| Compound | Symmetry | Case | Theory | Remark | Result |
|---|---|---|---|---|---|
| nickel monoaluminide (NiAl) | Pm-3m | free-standing 1.94 nm diameter [110] nanowire, longitudinal transport at 300 K, one 102-atom Al51Ni51 unit per period | RPBE on rescaled r2SCAN geometries | not checked against measurements | ballistic conductance 22.3 G₀; area-specific ballistic conductance G_bal/A 0.563 ×10¹⁵ S/m²; conductance per unit cross section relative to bulk in the ballistic limit 0.564; σ/σ_bulk (same constant τ) 0.333 |
| aqueous conversion of [Zr(C7H4O3)(H2O)6]²⁺ (square antiprismatic, singlet, ligand bound by 1 carboxyl O and 1 phenolic O) to [Zr(C7H5O3)(OH)(H2O)5]²⁺ (dodecahedral, singlet, ligand bound by 2 carboxyl O, protonated at phenolic O) | - | balanced by liquid water; ligand, in any protonation state: salicylate | LC-ωPBE-D3(BJ)/SMD//B3LYP-D4 with no outer waters | not checked against measurements | ΔG° at 25 °C 8.9 kJ mol⁻¹ |